{"compound": "CsLiBeBr4", "space_group": "#11", "method": "r2SCAN+SOC", "electronic band gap at the r2SCAN+SOC level [eV]": 5.05}
{"compound": "LiAc3Mn2O9", "space_group": "P-3m1", "method": "r2SCAN+U", "E(VB) − E(VB−1) in the spin channel of the valence-band maximum [eV]": 0.00}
{"compound": "V2Ni3B2", "space_group": "#65", "method": "r2SCAN meta-GGA", "formation energy from the elements [eV per atom]": -0.45}
{"compound": "ordered Zr0.5Ti1.5InN", "space_group": "#156", "method": "r2SCAN meta-GGA", "bulk modulus K [GPa]": 148}
{"compound": "Pd2Cu5Ag2", "space_group": "#12", "method": "r2SCAN meta-GGA", "ρ × λ (worst axis) [×10⁻¹⁶ Ω m²]": 12.9}
{"compound": "V12Fe3Ni", "space_group": "#47", "method": "r2SCAN meta-GGA", "avg. Bader vol. (V) [Å³]": 11.3, "avg. Bader vol. (Fe) [Å³]": 16.2, "avg. Bader vol. (Ni) [Å³]": 16.0}
{"compound": "LaAgAl4Ge2", "space_group": "#166", "method": "r2SCAN meta-GGA", "Im ε_inter at ħω = 3 eV": 16, "Im ε_inter at ħω = 5 eV": 7.8}
{"compound": "YRh3Zn2", "space_group": "#191", "method": "r2SCAN meta-GGA", "Im ε_inter at ħω = 0.5 eV": 59, "Im ε_inter at ħω = 0.75 eV": 60, "Im ε_inter at ħω = 1 eV": 66, "Im ε_inter at ħω = 1.25 eV": 46, "Im ε_inter at ħω = 1.5 eV": 29, "Im ε_inter at ħω = 2 eV": 16}